Simulation summary

When orthorhombic FePdNi (Imm2) is calculated with rMS-RPBEl, the net magnetization is 1.3 μB/atom.
We ran LDA on monoclinic Cd₂Al₃GaSe₈ (C2) and found that its harmonic mean of the directional hole effective masses is 0.431 m_e.
We ran r²SCAN on orthorhombic LaAu (Pnma) and found that its bulk modulus K is 72 GPa.
We ran B1WC on tetragonal Cs₂NaSbO₄ (I-4) and found that its calculated lowest direct bandgap is 4.349 eV.
We ran HSE06 on monoclinic Mn₃Pt₅ (P2/m) (remark: doubtful: it includes the strain energy of another functional's geometry) and found that its heat of formation is -0.7 eV atom⁻¹.
When Zr2NiS4 (Cm) (-3% uniaxial strain along [010]) is calculated with PBEsol+DMFT, the calculated VBM–CBM gap is 0.0 eV.
We ran MACE-MPA-0 (machine-learned potential) on monoclinic Cs₂Ge₂Se₅ (P2₁/c) and found that its volume per atom is 40 A^3/atom.
When Cu5Co2Ni5 (C2/m) is calculated with PBEsol, the D(E) averaged from about 0.4 eV below to about 0.4 eV above EF is 1.093 states/eV per atom, the spin polarization P close to the Fermi level is -53.49 % and the largest local spin magnetic moment μ_spin is 1.731 μ_B.
When Ti4AuC2As (P-6m2) (+1.5% uniaxial strain along [11-20]) is calculated with r²SCAN, the volume per atom is 14 A^3/atom.
We ran LDA on tetragonal Fe₃GaTl₂ (P4/mmm) (remark: without LO-TO splitting) and found that its highest phonon wavenumber at q = 0 (without LO–TO splitting) is 252 cm-1.
When triclinic Cs₂AlGaC₄O₁₂ (P-1) (+2% uniaxial strain parallel to [100]) is calculated with RS-DDH, the lowest photon energy hν with α ≥ 10 μm⁻¹ is 8.914 eV, the optical reflectivity at a wavelength of 589 nm is 4.651 %, the n(589 nm) is 1.550, the extinction coefficient at 589 nm is 0.000, the n(193 nm) is 1.655 and the extinction coefficient at 193 nm is 0.000.
We ran r²SCAN on cubic perovskite BaNbO₃ (Pm-3m) and found that its heat of formation is -3.2 eV atom⁻¹.